Calculations on the initial uptake of Hf(NO3)4 after the inhibitor butanethiol (100 Pa; a layer with a one-molecule gap in each cell wherever it stays) on bare Cu(111) versus amorphous SiO2 with 4.1 OH per nm² (precursor at 10 Pa) with transition-state theory on r²SCAN+rVV10 (no better than guessing on published processes) (remark: this method missed its lab check on sticking probabilities; first steps on ideal surfaces, not a film's selectivity; one patch of a glass that a learned potential made; the limits are for a further step that takes 1 s or no time; the slab has a lower form; this approach missed its lab check on selectivity; uptake on Cu(111) is rough) yield a lower limit of log10 of the uptake rate on Cu(111) over that on SiO2 (150 °C) of -13.9 and a upper limit of log10 of the uptake rate on Cu(111) over that on SiO2 (150 °C) of -12.1.